Computed values

## MoTiSi in P-62m
DFT (r2SCAN) results
density: 6.34 g/cm³
energy above competing phases: 56 meV/atom
cohesive energy: 5.59 eV/atom
states at Fermi level: 0.91 per eV per atom

## MgNa4Ge2Se6 in C2
DFT (r2SCAN) results
density: 3.87 g/cm³
energy above competing phases: -9 meV/atom
cohesive energy: 3.28 eV/atom

## Hg4OF6 in P63mc
DFT (r2SCAN) results
density: 9.81 g/cm³
energy above competing phases: -1 meV/atom
cohesive energy: 2.31 eV/atom

## PtRhF6 in P-1
DFT (r2SCAN) results
density: 6.88 g/cm³
energy above competing phases: 36 meV/atom
cohesive energy: 3.59 eV/atom

## CuAc2CsSe4 in I-42d
r2SCAN+rVV10 results
density: 6.81 g/cm³
cohesive energy: 4.69 eV/atom

## ordered ZrBr0.5Cl2.5 in Amm2
r2SCAN+rVV10 results
density: 3.36 g/cm³
energy above competing phases: 6 meV/atom
cohesive energy: 4.52 eV/atom

## AlAsO4 in Cmcm
DFT (r2SCAN) results
density: 4.39 g/cm³
energy above competing phases: 34 meV/atom
cohesive energy: 5.11 eV/atom
expt.: AlAsO4 (trigonal, P3121): density 3.36 g/cm³ (293 K, X-ray density)

## AlCu in P63/mmc
DFT (r2SCAN) results
density: 4.86 g/cm³
energy above competing phases: 422 meV/atom
cohesive energy: 3.56 eV/atom
states at Fermi level: 0.28 per eV per atom
expt.: AlCu (η, C2/m): density 5.31 g/cm³

## GaCo3Nb2 in P63/mmc
DFT (r2SCAN) results
density: 8.72 g/cm³
energy above competing phases: 55 meV/atom
cohesive energy: 5.20 eV/atom
states at Fermi level: 0.70 per eV per atom

## PtNiO3 in Cmmm
r2SCAN+U results
density: 9.51 g/cm³
energy above competing phases: 32 meV/atom

## 4H-C
r2SCAN+D3 results
density: 3.55 g/cm³
energy above competing phases: 107 meV/atom
expt.: C (hexagonal diamond (lonsdaleite, 2H), P63/mmc): density 3.52 g/cm³ (theoretical density from lattice constants)

## Cd2VO7P in P21/m
r2SCAN+U results
density: 4.77 g/cm³
energy above competing phases: -14 meV/atom

## ZrInSe3 in P-3m1
r2SCAN+rVV10 results
density: 5.45 g/cm³
energy above competing phases: 18 meV/atom
cohesive energy: 4.53 eV/atom

## Sn2PbO5 in C2/m
DFT (r2SCAN) results
density: 8.01 g/cm³
cohesive energy: 4.63 eV/atom

## fluorite ThO2
DFT (r2SCAN) results
density: 9.98 g/cm³
cohesive energy: 8.07 eV/atom
expt.: density 9.86 g/cm³ (thorianite, cubic), cohesive energy 8.022 eV per atom (heats of formation)

## Cu2IO6 in P2
r2SCAN+rVV10 results
density: 6.18 g/cm³
energy above competing phases: 62 meV/atom
cohesive energy: 3.43 eV/atom
states at Fermi level: 0.10 per eV per atom

## LiFeSiO4 in Pc
DFT-PBE results
density: 2.90 g/cm³
cohesive energy: 5.46 eV/atom

## TlFe2F7 in P21
r2SCAN+U results
density: 4.79 g/cm³
energy above competing phases: 30 meV/atom

## Li3As in P63/mmc
DFT (r2SCAN) results
density: 2.49 g/cm³
energy above competing phases: -115 meV/atom
cohesive energy: 2.72 eV/atom
expt.: density 2.42 g/cm³ (Na3As type)

## hexagonal BiNa3 in P63/mmc
DFT-PBE results
density: 3.64 g/cm³
energy above competing phases: -197 meV/atom
cohesive energy: 1.84 eV/atom
states at Fermi level: 0.01 per eV per atom
expt.: density 3.7 g/cm³ (X-ray density)

## GeO2 in F222
DFT-PBE results
density: 2.22 g/cm³
energy above competing phases: 109 meV/atom
cohesive energy: 4.81 eV/atom
expt.: GeO2 (phase not stated): density 4.228 g/cm³ (given as specific gravity); GeO2 (tetragonal, P42/mnm): cohesive energy 4.9919 eV per atom (0 K)

## GaCl in Pnma
r2SCAN+rVV10 results
density: 3.68 g/cm³
cohesive energy: 2.96 eV/atom

## AgCoF5 in C2/c
r2SCAN+U results
density: 4.55 g/cm³
energy above competing phases: 5 meV/atom

## PbCl2 in Pca21
r2SCAN+rVV10 results
density: 5.42 g/cm³
cohesive energy: 3.35 eV/atom
expt.: PbCl2 (Pnma): cohesive energy 2.7 eV per atom; PbCl2 (cotunnite, Pnma): density 5.85 g/cm³